We ran r2SCAN+rVV10 on a surface Mo atom (bonded to 10 Mo, and to F of the adsorbate; level with the adsorbate-free surface's top heavy atom; one of 6 alike) beside reacted XeF2 (split into Xe (on Mo) and 2 × F (on Mo)) on clean (110) surface of molybdenum (coverage 0.89 × 10¹⁴ cm⁻²) (remark: other products may be lower) and found that its shortest bond length Mo-Mo is 2.56 Å, its longest bond length Mo-Mo is 3.15 Å and its bond length Mo-F (to the adsorbate) is 2.33 Å.